DFT results

## Bi2Sb2S2TeSe3 in Cm
rVV10 results
hole mass (harmonic mean over directions): 0.338 m_e
shear modulus (Hill average): 19.95 GPa
Young's modulus (Hill average): 50.02 GPa
highest zone-centre vibration of the computed cell: 218.1 cm⁻¹
energy of mixing from BiSbSTe2 and BiSbSSe2 in the Cm structure: -6.136 meV/atom
Poisson's ratio (Hill average): 0.254

## Nb2S7Sr2 in Cmc21
r2SCAN results
hole mass (harmonic mean over directions): 1.193 m_e

## Al4P3Sb2Sc in P1
LDA results
hole mass (harmonic mean over directions): 0.529 m_e
energy of mixing from ScAl4P5 and ScAl4Sb5 in the I-4 structure: 27.58 meV/atom

## AsNa2O4Y in P2/m
WC results
hole mass (harmonic mean over directions): 1.017 m_e

## H6LaNaRu in F-43m
r2SCAN results
hole mass (harmonic mean over directions): 3.123 m_e

## Cs5CuSb2 in R-3m
r2SCAN results
hole mass (harmonic mean over directions): 0.934 m_e

## AgAlTe2 in R-3m
TASK results
hole mass (harmonic mean over directions): 0.404 m_e

## CsNa2Sc3Se6 in Cm
r2SCAN results
remark: doubtful
hole mass (harmonic mean over directions): 0.497 m_e